With scalar-relativistic r²SCAN, we obtain for a two-atom system of uncharged Zn and Ge in free space (lowest electronic state found, relative to the separate atoms) (remark: not checked against measurements) an interatomic potential energy U(r) at r = 0.25 Å of 9821.5 eV, an interatomic potential energy U(r) at r = 0.3 Å of 6464.3 eV, an interatomic potential energy U(r) at r = 0.35 Å of 4300.0 eV, an interatomic potential energy U(r) at r = 0.4 Å of 2918.7 eV, an interatomic potential energy U(r) at r = 0.45 Å of 2061.2 eV and an interatomic potential energy U(r) at r = 0.5 Å of 1505.3 eV.